First-principles data

formula & symmetry & case & functional & remark & result \\
\hline
ScHfZr$_{2}$Ti$_{4}$ & Amm2, orthorhombic & - & DFT (PBEsol) & - & volume per atom 19.5 Å³ per atom \\
(110)-oriented Y$_{8}$Zn$_{2}$In surface & C2/m, monoclinic & 4.8 Å thin film & HSE06 hybrid DFT & doubtful: it includes the strain energy of another functional's geometry & surface energy σ 1.07 J/m^2 \\
Sb$_{3}$Te$_{2}$Se$_{2}$ & C2/m, monoclinic & - & r2SCAN+D3(BJ)-ATM & - & density of states N(E) averaged over approximately E$_{F}$ ± 0.2 eV 0.384 states/eV per atom \\
Ba4NiO6 & R-3c & neutral Li interstitial, 44-atom cell & DFT (PBEsol) & - & net spin magnetisation per cell 1 μ_B; max. atomic spin moment m$_{s}$ 0.627 μ_B \\